According to TM, neutral B_i in orthorhombic ZnCa3 (Cmcm, no. 63) (Ca-rich case, periodic cell with 24 atoms) (remark: doubtful: it includes the strain energy of another functional's geometry) has a formation energy E_f of 1.06 eV.

At the PBEsol level, neutral V_Co in orthorhombic CoFe3 (Cmmm, no. 65) (Co-rich case, periodic cell with 32 atoms) shows a formation energy E_f of 2.19 eV.

According to PBEsol, neutral V_Se (next to 2 Mo and 1 Nb) in a sheet of MoNbSe4 (supercell size: 36 atoms, reference: pure elements) has a formation energy E_f of 2.57 eV.

According to HSE06, neutral P_As in monoclinic La6P3As2Bi (C2/m, no. 12) (supercell size: 36 atoms, reference: pure elements) (remark: doubtful: it includes the strain energy of another functional's geometry) has a formation energy E_f of 0.12 eV.